We ran r²SCAN-D4/SMD//B3LYP-D4 on the breaking of the Al-As bond in a cluster model of AlAs, Al(OH)2(H2O)-AsH2, on reaction with HCl in the aqueous phase (1 M pre-complexed etchant, +3 explicit H2O, direct reaction, no adduct formed) (remark: this method missed its lab check; includes the metal's uptake of water; the metal may hold too few waters) and found that its Gibbs free energy of the reactant complex relative to the separated reactants at 25 °C is -25.2 kJ mol⁻¹, its Gibbs energy at 25 °C of the hydrogen-transfer transition state TS1 with respect to the infinitely separated reactants is 9.3 kJ mol⁻¹, its free-energy change at 25 °C from the separated reactants to the intermediate with the bond unbroken and no new group besides water on the metal is -64.1 kJ mol⁻¹, its ΔG of TS2 relative to the separated reactants (Al–Cl formation and Al–As cleavage, 25 °C) is -28.3 kJ mol⁻¹ and its ΔG(separated reactants → product complex) at 25 °C is -97.0 kJ mol⁻¹. When H3O⁺-assisted hydrolysis of Zr(OH)3–OZr(OH)3 (a cluster mimicking ZrO2) at the Zr–O bond in water (1 additional explicit water molecule(s), etchant 1 mol/L, hydrolysis pathway) is calculated with LC-ωPBE-D3(BJ)/SMD//B3LYP-D4 (remark: this method missed its lab check; a structure keeps a stray imaginary mode; includes the metal's uptake of water; the metal may hold too few waters; with so few waters the separated reactants lie too high, so the etchant seems too reactive; forms with a further bridge, which can be much lower, were left out), the Gibbs free energy of the reactant complex relative to the separated reactants at 25 °C is -73.2 kJ mol⁻¹. When aqueous F⁻-assisted H2O2 oxidation of the Ge-H bond of GeH2(SiH3)-H, a cluster model for SiGe (3 more explicit waters, c(etchant) = 1 mol/L, etchant preassembled, oxidation in one step) is calculated with ωB97M-V/SMD//B3LYP-D4 (remark: this method missed its lab check), the Gibbs free energy of the reactant complex relative to the separated reactants at 25 °C is 24.9 kJ mol⁻¹ and the ΔG(separated reactants → product complex) at 25 °C is -345.2 kJ mol⁻¹. When the aqueous cleavage of the Ge-Ge bond of Ge(OH)2-Ge on an edge of a ten-atom cage cut from germanium and capped with H, as on a (100) face (a cluster model of germanium) by OH⁻ (3 additional explicit water molecules, 1 M etchant, associative mechanism) is calculated with r²SCAN-D4/SMD//B3LYP-D4 (remark: this method missed its lab check), the Gibbs free energy of the reactant complex relative to the separated reactants at 25 °C is -2.2 kJ mol⁻¹, the G_rel of the 1st TS (forming Ge–O bond, 25 °C, zero at separated reactants) is 32.0 kJ mol⁻¹, the ΔG(INT1, adduct) at 25 °C relative to separated reactants is 26.3 kJ mol⁻¹, the Gibbs free energy ΔG at 25 °C of the second transition state, in which the Ge–Ge bond breaks, referenced to infinitely separated reactants is 50.1 kJ mol⁻¹, the G(INT2) − G(separated reactants) at 25 °C (bond broken, new group on the center) is 24.3 kJ mol⁻¹ and the ΔG(TS3, H transfer) vs. separated reactants at 25 °C is 58.5 kJ mol⁻¹. When the aqueous cleavage of the Si-Ge bond of SiH(GeH3)(OH)-GeH3 (a cluster model of SiGe) by HF2⁻ with NH4⁺ (3 further explicit waters, etchant at 1 mol/L, its parts already together, associative path) is calculated with PBE0-D3(BJ)/SMD//B3LYP-D4 (remark: this method missed its lab check), the Gibbs free energy of the reactant complex relative to the separated reactants at 25 °C is 15.4 kJ mol⁻¹, the G_rel of the 1st TS (forming Si–F bond, 25 °C, zero at separated reactants) is 58.7 kJ mol⁻¹, the ΔG(INT1, adduct) at 25 °C relative to separated reactants is 35.5 kJ mol⁻¹, the Gibbs energy of the Si–Ge cleavage transition state (TS2) at 25 °C measured from the reactants at infinite separation is 59.2 kJ mol⁻¹, the G(INT2) − G(separated reactants) at 25 °C (bond broken, new group on the center) is 44.1 kJ mol⁻¹ and the Gibbs energy ΔG of transition state 3 (involving 3 hydrogen transfers) at 25 °C referenced to the reactants at infinite separation is 45.3 kJ mol⁻¹. When the aqueous oxidation of the Ge-H bond of Ge(SiH3)3-H (a cluster model of SiGe) by peracetic acid with HF (3 further explicit waters, etchant at 1 mol/L, its parts already together, one-step oxidation) is calculated with PBE0-D3(BJ)/SMD//B3LYP-D4 (remark: this method missed its lab check), the Gibbs free energy of the reactant complex relative to the separated reactants at 25 °C is 21.5 kJ mol⁻¹, the ΔG‡ relative to separated reactants (Ge-O and H-O forming, Ge-H and O-O breaking, 25 °C) is 97.6 kJ mol⁻¹ and the ΔG(separated reactants → product complex) at 25 °C is -336.0 kJ mol⁻¹. When neutral Ti–O bond hydrolysis in TiF3–OTi(OH)3 (TiO2 cluster model) in water (pure-water hydrolysis, 3 explicit water molecules added) is calculated with ωB97M-V/SMD//B3LYP-D4 (remark: this method missed its lab check; includes the metal's uptake of water; the metal may hold too few waters; forms with a further bridge, which can be much lower, were left out), the Gibbs free energy of the reactant complex relative to the separated reactants at 25 °C is -53.2 kJ mol⁻¹, the ΔG(separated reactants → TS) at 25 °C for Ti–O rupture is -4.7 kJ mol⁻¹ and the ΔG(separated reactants → product complex) at 25 °C is -18.8 kJ mol⁻¹. We ran ωB97M-V/C-PCM//B3LYP-D4 on the aqueous oxidation of the Ge-H bond of GeH(SiH3)2-H (a cluster model of SiGe) by H2O2 with HF (3 further explicit waters, etchant at 1 mol/L, its parts already together, one-step oxidation) (remark: this method missed its lab check) and found that its Gibbs free energy of the reactant complex relative to the separated reactants at 25 °C is 37.0 kJ mol⁻¹ and its ΔG(separated reactants → product complex) at 25 °C is -334.0 kJ mol⁻¹. When HF-induced cleavage of the Si-C bond of Si(OH)3-CH2F in water (cluster model of an as-deposited or plasma-treated low-k film) (3 additional explicit water molecules, 1 M etchant, associative mechanism) is calculated with DLPNO-CCSD(T)/CBS//B3LYP-D4 plus ωB97M-V/SMD solvation (remark: this method missed its lab check), the Gibbs free energy of the reactant complex relative to the separated reactants at 25 °C is 20.5 kJ mol⁻¹, the Gibbs free energy of the first transition state (Si-F bond formation and H transfer) relative to the separated reactants at 25 °C is 61.0 kJ mol⁻¹, the Gibbs free energy of the intermediate (adduct) relative to the separated reactants at 25 °C is 34.3 kJ mol⁻¹, the G(TS2) − ΣG(isolated reactants) for Si–C bond breaking with H transfer at 25 °C is 156.0 kJ mol⁻¹ and the ΔG(separated reactants → product complex) at 25 °C is -118.5 kJ mol⁻¹. We ran PBE0-D3(BJ)/SMD//B3LYP-D4 on Ge–O bond cleavage in Ge(OH)3-OSiH3 (a cluster model of SiGe oxide) by aqueous HF2⁻ (2 additional explicit water molecules, 1 M etchant, associative mechanism) (remark: this method missed its lab check) and found that its Gibbs free energy of the reactant complex relative to the separated reactants at 25 °C is 1.2 kJ mol⁻¹, its G_rel of the 1st TS (forming Ge–F bond, 25 °C, zero at separated reactants) is 23.4 kJ mol⁻¹, its Gibbs free energy of the intermediate (adduct) relative to the separated reactants at 25 °C is 12.5 kJ mol⁻¹, its Gibbs free energy of TS2 (Ge–O bond cleavage with H transfer) relative to the separated reactants at 25 °C is 39.1 kJ mol⁻¹ and its ΔG(separated reactants → product complex) at 25 °C is -3.1 kJ mol⁻¹. We ran LC-ωPBE-D3(BJ)/SMD//B3LYP-D4 on the wet-etch step in which aqueous OH⁻ breaks the Si-O bond of the SiO2 cluster model SiF3-OSi(OH)3 (6 additional explicit water molecules, 1 M etchant, associative mechanism) (remark: this method missed its lab check) and found that its Gibbs free energy of the reactant complex relative to the separated reactants at 25 °C is -27.1 kJ mol⁻¹, its G_rel of the 1st TS (forming Si–O bond, 25 °C, zero at separated reactants) is -25.4 kJ mol⁻¹, its ΔG(INT1, adduct) at 25 °C relative to separated reactants is -42.9 kJ mol⁻¹, its Gibbs free energy change from the isolated reactants to the second transition state (involving 2 H transfers) at 25 °C is -42.4 kJ mol⁻¹, its Gibbs energy ΔG of the 2nd intermediate (addition complex) relative to the infinitely separated reactants at 25 °C is -88.1 kJ mol⁻¹ and its free energy of the Si–O bond-forming transition state TS3 relative to the isolated reactants at 25 °C is -58.8 kJ mol⁻¹. We ran LC-ωPBE-D3(BJ)/SMD//B3LYP-D4 on Hf–N bond cleavage in HfF3-NH2 (a cluster model of the oxidized hafnium nitride surface) by F⁻ in aqueous solution (3 additional explicit water molecules, 1 M etchant, pathway in which the metal first binds the incoming group) (remark: this method missed its lab check; includes the metal's uptake of water; the metal may hold too few waters) and found that its Gibbs free energy of the reactant complex relative to the separated reactants at 25 °C is -147.8 kJ mol⁻¹, its G_rel of the 1st TS (forming Hf–F bond, 25 °C, zero at separated reactants) is -108.5 kJ mol⁻¹, its relative Gibbs energy ΔG of the intermediate (bond uncleaved, incoming non-water group bound to the metal, 25 °C, separated reactants as zero) is -182.2 kJ mol⁻¹, its Gibbs energy of the Hf–N cleavage transition state (TS2) at 25 °C measured from the reactants at infinite separation is -125.6 kJ mol⁻¹ and its ΔG(separated reactants → product complex) at 25 °C is -178.2 kJ mol⁻¹.